First-principles data

We ran r²SCAN on a Zn atom (bonded to 4 O; 3.07 Å from the defect) at an O vacancy holding two H (charge 0; as two H on metals; the missing O was bonded to 2 In and 2 Zn; nearest metals Zn at 2.1 Å, Zn at 2.2 Å, In at 2.2 Å, In at 2.5 Å and Zn at 3.5 Å) in amorphous In-Ga-Zn oxide (In:Ga:Zn = 1:1:2) (remark: not checked against measurements; a learned potential made the glass; with the core hole its sign may differ) and found that its Zn 1s BE shift (initial state only) vs. mean Zn BE of the defect-free film is 0.00 eV and its initial-state Zn 1s core-level binding energy shift relative to the same atom in the defect-free structure is 0.07 eV.

We ran ωB97M-V/SMD//B3LYP-D4 on hydrolytic Si-O cleavage of Si(OH)₃-OB(OH)₂ (a cluster representing borosilicate glass) by liquid water (neat H₂O, associative path, 3 added explicit H₂O) (remark: this method missed its lab check) and found that its electronic energy of the product complex relative to the isolated reactants is -49.8 kJ/mol.

When an O atom (bonded to 3 In and 1 Zn; 3.24 Å from the defect) at interstitial H (charge +1; as a hydroxyl; nearest metals Zn at 2.3 Å, In at 2.4 Å, Ga at 2.5 Å, Zn at 2.7 Å and In at 3.0 Å) in non-crystalline In–Ga–Zn oxide with [In]:[Ga]:[Zn] = 4:2:3 is calculated with r²SCAN (remark: not checked against measurements; a learned potential made the glass; includes a lasting rearrangement of the glass; without the cell's charged background, about 0.2 eV higher per unit of positive charge; with the core hole its sign may differ), the O 1s BE shift (initial state only) vs. mean O BE of the defect-free film is -0.09 eV and the initial-state O 1s core-level binding energy shift relative to the same atom in the defect-free structure is -0.24 eV.

We ran r²SCAN ΔSCF on r²SCAN+rVV10 geometries on a Mo atom (in C8H20MoN3; bonded to 3 N, and to O of the surface) of the adsorbed product of the step O-Mo(NtBu)2(NMe2)* + NH3 → O-Mo(NtBu)2(NH2)* + HNMe2 (earlier: Mo(NtBu)2(NMe2)2 binds at O-H and loses NMe2 as HNMe2) on α-cristobalite SiO2(101) with 4.9 single silanols per nm² (coverage 0.61 per nm²) (remark: not checked against measurements; the product may have lower forms; less sure for a transition metal in a compound) and found that its core-level Mo 3d5/2 binding-energy shift (relative to Mo bonded to 4 N in gaseous Mo(NtBu)2(NMe2)2) is 1.35 eV, its initial-state part of the Mo 3d5/2 shift (relative to Mo bonded to 4 N in gaseous Mo(NtBu)2(NMe2)2) is 1.68 eV and its final-state (screening) part of the Mo 3d5/2 shift (relative to Mo bonded to 4 N in gaseous Mo(NtBu)2(NMe2)2) is -0.33 eV.

When a Hf atom (bonded to 6 O at 2.04 to 2.29 Å; 2.2 Å from the defect's centre; 1.4 Å into the monoclinic HfO2 from the interface) at an O vacancy (charge +1; spin moment 1 μB; 1.5 Å into the monoclinic HfO2 from the interface) in a stack of monoclinic HfO2(001) on amorphous SiO2 is calculated with PBEsol ΔSCF on HSE06 geometries (remark: atoms' shifts narrowly missed their lab check; one small model of the interface; the frozen core made Hf's shifts 21% too large in test molecules), the initial-state contribution to the Hf 4f core-level shift relative to the same atom without the defect is 0.55 eV and the final-state (screening) contribution to the Hf 4f binding energy shift relative to the same atom in the defect-free structure is -0.41 eV.

We ran ωB97M-V/C-PCM//B3LYP-D4 on H₂F₃⁻-mediated Si–O bond scission in the SiO₂ model cluster Si(OSiH₃)₂F-OSiH₃ in water (3 additional explicit H₂O, etchant at 1 mol L⁻¹, associative reaction path) (remark: this method missed its lab check) and found that its free energy of the pre-reaction complex with respect to the isolated reactants at 25 °C is 36.1 kJ/mol, its Gibbs energy of activation for TS1 measured from the separated reactants (Si-F formation and H transfer, 25 °C) is 58.8 kJ/mol, its G(adduct intermediate) − G(separated reactants) at 25 °C is 23.0 kJ/mol, its G_rel of the second TS (Si–O bond rupture with 2 H transfers, 25 °C, isolated reactants = 0) is 52.0 kJ/mol and its Gibbs free energy of the product complex relative to the separated reactants at 25 °C is 12.4 kJ/mol.

When one Sn atom on substrate-free monolayer 1H-WS₂ with one vacant W site (at its energetically most favourable site) is calculated with r²SCAN+rVV10 (remark: the spin state depends on the k-mesh), the atomic moment of tin by Hirshfeld analysis is 0.08 μB and the net spin magnetization is 2 μB.

We ran r²SCAN-D4//ωB97X-D3(BJ) on the SnH₂⁺ (weakly bound cluster of fragments) + CF₃ + 2e⁻ product channel of electron collisions with SnH₂(CF₃) in the gas phase (remark: not checked against measurements) and found that its 0 K thermochemical threshold energy is 9.46 eV.

When a lone iridium (Ir) atom on free-standing pristine monolayer h-BN, lattice stretched 2% in both in-plane directions is calculated with RPBE on r²SCAN+rVV10 geometries (remark: not checked against measurements; assumes that the spin changes freely), the through-plane migration barrier across the sheet from the landing site is 4.09 eV.

When the N–vacancy complex in Co (cobalt metal) (#194) (FM order, CN(N–Co) = 5) is calculated with RPBE, the Bader charge on N is -1.02 e, the N Bader volume is 8.7 Å³, the N site moment, m(N) is 0.03 μB and the defect-induced change in the total magnetic moment is -3.1 μB.

We ran DD-PBE0 on HSE06 geometries on the Nᵢ defect in monoclinic zirconium(IV) oxide (charge 0, spin 1/2, about C1 symmetry, nucleus: Zr with 7 O at 2.05 to 2.35 Å and 1 N at 2.74 Å, 2.74 Å from the atom with the most spin) (remark: this charge is never the stable one; the isotropic part is numerically unsure by about 3 MHz; the isotropic part lacks core polarization) and found that its ⁹¹Zr Fermi contact term A_iso is 6.16 MHz.

When F at the Σ5 (310)[001] symmetric tilt grain boundary in bcc Mo (interstitial solute, 1.27×10¹⁴ atoms/cm²) is calculated with r²SCAN, the smallest distance between an fluorine atom and any molybdenum atom is 2.15 angstrom, the net Bader charge of the F solute atom is -0.82 e and the segregation-induced normal expansion of the grain boundary, relative to the undecorated boundary is 0.07 angstrom.

We ran PBEsol on HSE06 geometries on O on C's site next to a vacancy of Si in 3C-SiC (F-43m) (3C polytype, charge 0, spin 1, about C3v symmetry, nucleus: Si with 4 C at 1.83 to 1.91 Å, 1.83 Å from the atom with the most spin, mean of 3 alike) and found that its N↑ − N↓ in the atom's Voronoi cell is 0.008 electrons.

We ran r²SCAN+rVV10 on O2 on Se's site in free-standing monolayer GaSe (remark: not checked against measurements) and found that its defect formation energy in the neutral charge state, with chemical potentials set by O₂ gas and solid Se is -3.98 eV.

When an isolated system of one neutral calcium atom and one neutral technetium atom (lowest electronic state found, relative to the separated-atom limit) is calculated with scalar-relativistic MP2 (remark: not checked against measurements), the pair interaction energy at an interatomic distance of 0.3 Å is 6027.3 eV, the pair interaction energy at an interatomic distance of 0.35 Å is 4126.5 eV, the pair interaction energy at an interatomic distance of 0.4 Å is 2857.8 eV, the pair interaction energy at an interatomic distance of 0.45 Å is 2049.8 eV, the pair interaction energy at an interatomic distance of 0.5 Å is 1511.6 eV and the pair interaction energy at an interatomic distance of 0.6 Å is 870.3 eV.

We ran rev-vdW-DF2//r²SCAN+rVV10 on the reaction O-H* + HfCp(NMe2)3 → O-Hf(C5H5)(NMe2)2* + HNMe2 (HfCp(NMe2)3 = (cyclopentadienyl)tris(dimethylamido)hafnium) at a full inhibitor layer of hexafluoroacetylacetone (enol) (bound by Hhfac + OH* → C5HO2F6* + H2O; 2.5 per nm²), less one molecule per cell, on a-HfO₂ with an OH site density of 6.7 sites/nm² (1.19 nm² supercell) (remark: not checked against measurements; one patch of a glass that a learned potential made; the reference layer relaxed to a lower form) and found that its reaction energy with the products still adsorbed, referenced to the separated reactants is -0.71 eV and its overall reaction energy, separated reactants to separated products is -0.08 eV.

We ran rev-vdW-DF2 on SiHF₃/PtSi(011), Si-terminated, axes b < a < c and found that its ΔZPE of adsorption is 0.02 eV, its sum of net atomic Bader charges over the adsorbate is -0.05 e, its ΔΦ upon adsorption (1 adsorbate per 1.58 nm²) is 0.14 eV and its highest harmonic wavenumber of the adsorbate is 2287 cm⁻¹.

We ran r²SCAN on r²SCAN+rVV10 geometries on a slab model of the monoclinic Hf₀.₅Zr₀.₅O₂ (010) surface (P21/c, free-standing, 6 cation layers) (alternating Hf/Zr layers, coverage of 1 NH₃ per 27 Å² surface cell on each side) (remark: not checked against measurements) and found that its surface energy σ (mean of both faces, relative to the crystal and free NH3 at 0 K) is 1.04 J/m^2, its E_rel w.r.t. monoclinic P21/c bulk and NH₃(g) at 0 K is 286.3 meV per cation and its reaction energy per NH₃ taken up by the bare film (negative if exothermic) is -0.710 eV.

We ran r²SCAN on W on Ga's site in beta-Ga2O3 (C2/m) (on the 4i site with 6 O neighbours at a mean 2.00 Å) (remark: the spin is unsure) and found that its no. of unpaired electrons for defect charge +3 is 0.0, its no. of unpaired electrons for defect charge +2 is 1, its no. of unpaired electrons for defect charge +1 is 2, its no. of unpaired electrons for defect charge 0 is 3, its on-site magnetic moment of W in the +2 charge state, integrated over the PAW sphere is 0.87 μB and its on-site magnetic moment of W in the +1 charge state, integrated over the PAW sphere is 1.72 μB.

When a Ge_Si-Nᵢ pair in Si (elemental silicon) (charge 0, spin 1/2, about Cs symmetry, nucleus: Si with 1 N at 1.76 Å, 2 Si at 2.33 Å and 1 Ge at 2.49 Å, 3.0 Å from the atom with the most spin) is calculated with DD-PBE0 on HSE06 geometries, the N↑ − N↓ in the atom's Voronoi cell is 0.016 electrons.

We ran r²SCAN ΔSCF on r²SCAN+rVV10 geometries on a surface Cu atom (bonded to 9 Cu, and to N of the adsorbate; 0.2 Å above the adsorbate-free surface's top heavy atom) beside reacted (3-dimethylaminopropyl)dimethylindium (split into C6H15InN (on Cu) and CH3 (on Cu)) on bare Cu(111) surface (surface coverage 1.14 nm⁻²) (remark: its lab check passed, but had no case like this; other products may be lower) and found that its Cu 2p3/2 BE (vs. E_F, one-point calibration to experiment) is 932.43 eV, its E_B(Cu 2p3/2) − E_B(substrate Cu 2p3/2) is -0.37 eV, its initial-state contribution to the substrate-referenced copper 2p3/2 binding-energy shift is -0.33 eV and its final-state component of the Cu 2p3/2 CLS (referenced to the substrate line) is -0.04 eV.

When the gas-phase dissociative ionization e⁻ + ZrCpH3 → ZrCpH2 + H⁺ + 2 e⁻ is calculated with B2GP-PLYP-D3(BJ)//ωB97X-D3(BJ) (remark: not checked against measurements), the 0 K thermochemical threshold energy is 16.62 eV.

When the reaction Ni(CH2CHCH2)Cp(g) + SiH4(g) → NiSi(s) + 8/5 CpH(g) + 11/5 H2(g) is calculated with CCSD(T) with measured sublimation enthalpies and rev-vdW-DF2's formation energy of the solid, the reaction enthalpy at 298 K is -1.14 eV.

We ran B3LYP-D4/C-PCM on the first saddle point along the reaction coordinate for Si–O cleavage by HF₂⁻ in water (SiO₂ modeled as a Si(OH)F₂-OSiH₃ cluster) (no further explicit waters, etchant at 1 mol/L, associative path; at this point: Si-F forms) and found that its Si–O_LG distance (LG: leaving group) is 1.610 angstrom, its abs(ν_imag) is 103 cm⁻¹, its length of the partially formed Si-F bond is 2.389 angstrom and its forming bond–leaving group bond angle is 80 degrees.